{"formula": "SrAg3Ge", "sg": "I4mm", "xc": "r²SCAN", "field gradient Vzz (Sr) [×10²¹ V/m²]": -2.17, "field gradient's asymmetry (Sr)": 0.00, "quadrupole coupling size (Sr) [MHz]": 16.0, "highest NQR line (Sr) [MHz]": 2.67, "field gradient Vzz (Ge) [×10²¹ V/m²]": 4.51, "field gradient's asymmetry (Ge)": 0.00}